Simulation summary

La$_3$Ga$_5$SiO$_{14}$ (#143), holes by r2SCAN + spin-orbit coupling (remark: The holes are so heavy that they may hop rather than move in bands, which the calculation assumes) -> maximum S²σ/τ at 300 K 11 ×10¹⁰ W/(m K² s), maximum S²σ/τ at 600 K 11 ×10¹⁰ W/(m K² s), maximum S²σ/τ at 900 K 11 ×10¹⁰ W/(m K² s)
ScNb3(PO4)6 (R3) by r2SCAN meta-GGA -> root mean square atomic displacement (Sc, ∥ c, 298 K) 0.079 Å, root-mean-square displacement of scandium perpendicular to the c axis at 298 K 0.073 Å, root mean square atomic displacement (Nb, ∥ c, 298 K) 0.068 Å, root-mean-square displacement of niobium perpendicular to the c axis at 298 K 0.064 Å, root mean square atomic displacement (P, ∥ c, 298 K) 0.079 Å, root-mean-square displacement of phosphorus perpendicular to the c axis at 298 K 0.072 Å